formula & functional & remark & desorption rate constant at 200 °C, log10(k/s⁻¹) & desorption rate constant at 300 °C, log10(k/s⁻¹) & desorption rate constant at 400 °C, log10(k/s⁻¹) \\
\hline
MoOBr adsorbed on Mo(111) & detailed balance with unit sticking on r²SCAN+rVV10//rev-vdW-DF2 & the same calculation in rev-vdW-DF2 missed its lab check on binding energies & -55.9 & -42.9 & -33.8 \\